* m-zirconia, fluorine–niobium complex (F<sub>i</sub>–Nb<sub>Zr</sub>), charge +1, spin 1/2, about C1 symmetry, nucleus: Zr with 7 O at 2.05 to 2.28 Å, 3.03 Å from the atom with the most spin: DD-PBE0 on HSE06 geometries (remark: a lower, rearranged state exists; the isotropic part lacks core polarization) Zr-91 spin-dipolar hyperfine constant A<sub>dip</sub> (A∥ = A<sub>iso</sub> + 2A_dip) 0.17 MHz